{"formula": "LiZrNF2", "sg": "R3m", "case": "start: r²SCAN", "xc": "GW (G0W0@r2SCAN)", "calculated VBM–CBM gap [eV]": 5.48}
{"formula": "orthorhombic VNiB", "sg": "Cmcm, No. 63", "xc": "a learned potential, on a structure that the potential relaxed and DFT didn't", "V_MLIP (MLIP-relaxed geometry, not DFT-relaxed) [Å3/atom]": 9.57, "MLIP formation energy (MLIP-relaxed structure, no DFT relaxation) [eV atom⁻¹]": -0.524, "energy relative to competing phases from a machine-learning potential, on a geometry optimized with the potential but not with DFT [meV per atom]": 46}
{"formula": "monoclinic MnVO₄", "sg": "C2/c, No. 15", "xc": "r2SCAN+U+rVV10", "net spin moment [μB/atom]": 0.00}
{"formula": "tetragonal KLa₂I₅", "sg": "I4/mcm, No. 140", "xc": "HSE06+D3", "calculated VBM–CBM gap [eV]": 0.77}